Simulation summary

With rev-vdW-DF2, we obtain for Ti(HCl)(NH2)Cl2 adsorbed on N/Ti-terminated TiN(100) an intra-adsorbate Ti–N bond length of 2.02 Å and an intra-adsorbate N–H bond length of 1.02 Å.